Computed values

crystal; symmetry; system; theory; M_tot per cell [Bohr magnetons]; largest atomic spin magnetic moment [Bohr magnetons]
SiSe2; P21/c; Re substituting for Si (site 2 of 2), 1 in 8; rVV10; 1; 0.524